Calculated properties

| crystal | space group | theory | result |
|---|---|---|---|
| ordered K₀.₅Na₀.₅Cl | R3̄m, rhombohedral | r2SCAN+rVV10 | atomic volume 26 A^3/atom |
| vanadium diselenide (VSe₂) | C2/m, monoclinic | r2SCAN+rVV10 | 3d orbital population per V atom (occupied states) 3.8; occupied V 3d band center relative to the Fermi level -2.40 eV; 4p orbital population per Se atom (occupied states) 4.4; occupied Se 4p band center relative to the Fermi level -3.15 eV |